| formula | symmetry | system | method | remark | result |
|---|---|---|---|---|---|
| CuInSSe | I2_12_12_1 | ε_[001] = -2.25%, uniaxial | WC | - | energy relative to the unstrained cell 1.496 meV/atom; uniaxial stress, positive in tension -0.877 GPa |
| CuHg2GaSe3S | Cm | - | HISS+SOC | - | mean electron effective mass 0.10 m_e |
| Hf2NbRu2Cu | P4mm | - | BEEF-vdW | - | density of states within about 0.2 eV of the Fermi level 0.453 states/eV per atom |
| Cd3Zn2STe4 | Cm | - | B1WC | - | calculated band gap 1.53 eV |
| BaSr2Sb2 | P-3m1 | - | PET-OMAD-S (machine-learned potential) | without LO-TO splitting | highest zone-center phonon frequency 128 cm-1 |
| BeHg3S4 | I-42m | - | DFT (r2SCAN) | - | hole mass (harmonic mean over directions) 0.239 m_e |
| TiCu2Al | Fm-3m | -1% biaxial strain in the (110) plane | PET-OMAD-S (machine-learned potential) | without LO-TO splitting | highest zone-center phonon frequency 297 cm-1 |
| Na2PtSe2 | Cmc21 | +1.2% uniaxial strain along [010] | hybrid DFT (HSE06) | - | calculated band gap 1.85 eV |
| CrGa | P2_13 | - | DFT (LDA) | not the ground state; doubtful | density of states within about 0.2 eV of the Fermi level 1.048 states/eV per atom |
| MgHfGa2 | P4/mmm | - | PET-OMAD-S (machine-learned potential) | - | bulk modulus 80 GPa |
| SrNiSi3 | Fmm2 | - | DFT-PBEsol | - | calculated band gap 0.00 eV |
| Ga3BP4 | P-4m2 | - | DFT-PBEsol | - | mean electron effective mass 0.32 m_e |
| SrMgTe2 | R-3m | - | rMGGAC | - | mean electron effective mass 0.39 m_e |
| MoRh6Ga | P4/mmm | - | PET-OMAD-S (machine-learned potential) | - | lowest optical phonon at the zone centre (negative if imaginary) 116.2 cm⁻¹ |
| Ba2AlTaO6 | P4/mmm | - | SevenNet-0 (machine-learned potential) | - | shear modulus (Hill average) 96.47 GPa; Young's modulus (Hill average) 238.0 GPa; Poisson's ratio (Hill average) 0.234; longitudinal speed of sound in a polycrystal 6.182 km/s; transverse speed of sound in a polycrystal 3.644 km/s; elastic Debye temperature 508.4 K |
| Hg4S2SeTe | I-42m | - | Stillinger-Weber (force field) | - | elastic constant C44 23.90 GPa; Poisson's ratio (Hill average) 0.344; longitudinal speed of sound in a polycrystal 3.209 km/s; transverse speed of sound in a polycrystal 1.564 km/s; elastic Debye temperature 172.6 K |
| Ni2Ge | P63/mmc | +2% biaxial strain in the (0001) plane | DFT (r2SCAN) | - | strain normal to the (0001) plane -1.242 % |
| Mn2As3P5 | P1 | - | DFT-PBEsol | doubtful: the gap is so narrow that the bands may be crossed or inverted | calculated band gap 0.08 eV |
| KAgH2F4 | I422 | - | hybrid DFT (HSE06) | - | density 3.675 g/cm³; mean distance to the nearest neighbour 1.523 Å; lattice constant a 5.552 Å; lattice constant c 6.596 Å; mean distance from the Ag site to its 8 nearest neighbours 2.695 Å |
| HfCu3S4 | P-43m | constrained to the HfAg3S4 lattice | DFT-PBEsol | without LO-TO splitting | highest zone-center phonon frequency 385 cm-1 |
| half-Heusler ZrRhSb | - | under biaxial strain of +1.5% in the (110) plane | DD-RSH-CAM | - | calculated band gap 1.17 eV |
| c-zirconium(IV) nitride | I-43d | - | DFT (r2SCAN) | - | formation energy -1.75 eV/atom |
| InBNP | R3m | 10 GPa | PET-OMAD-S (machine-learned potential) | - | lowest optical phonon at the zone centre (negative if imaginary) 131.8 cm⁻¹; mean lattice thermal conductivity at 300 K 87.91 W/(m K); lattice thermal conductivity across the c axis at 300 K 99.87 W/(m K); lattice thermal conductivity along the c axis at 300 K 63.99 W/(m K); mean lattice thermal conductivity at 300 K with a single isotope of each element 89.75 W/(m K) |
| AgSn | I4_1/amd | - | DFT-PBEsol | - | density of states within about 0.2 eV of the Fermi level 0.357 states/eV per atom; mean Fermi velocity 10.30 10⁵ m/s; Drude plasma energy (mean over directions) 7.205 eV; Drude plasma energy (in the basal plane) 6.978 eV; Drude plasma energy (along c) 7.638 eV; resistivity times mean free path, ρλ (mean over directions) 10.50 10⁻¹⁶ Ω m² |